DFT results

- isolated slab with 6 metal-atom layers built from bulk P21/c ZrO₂ in the (110) orientation, bare: r2SCAN+rVV10 (remark: not checked against measurements) surface energy (mean of both faces) 1.70 J/m², energy relative to the bulk monoclinic (P21/c) phase 680.4 meV per cation, magnitude of the difference between its faces' vacuum levels 0.00 eV
- free-standing (011) slab of polar orthorhombic (Pca21) HfO₂ with 8 cation layers, polar axis c, at -3% biaxial strain, with 1 × (OH⁻ added on the positive face and H⁺ added on the negative face) per 35 Å² cell: one-shot HSE06 on r2SCAN+rVV10 orbitals and geometries (remark: not checked against measurements; it may have no barrier to the lower form; only metastable) surface energy (mean of both faces, relative to the equally strained crystal and free H2O at 0 K) 1.08 J/m², energy relative to the bulk monoclinic (P21/c) phase without strain and free H2O at 0 K 450.4 meV per cation, energy change from the bare film (per pair of charges put on the faces, taking up H2O, negative if favorable) -4.231 eV
- isolated slab with 6 metal-atom layers built from bulk P21/c Hf₀.₅Zr₀.₅O₂ in the (100) orientation, Hf and Zr in alternate planes, with 1 × (O replaced by NH) on each face per 27 Å² cell: r2SCAN+rVV10 (remark: not checked against measurements) surface energy (mean of both faces, relative to the crystal and free NH3 and H2O at 0 K) 2.74 J/m², energy relative to the bulk monoclinic (P21/c) phase and free NH3 and H2O at 0 K 782.8 meV per cation, energy change from the bare film (per O replaced by NH, taking up NH3 and giving off H2O, negative if favorable) 1.162 eV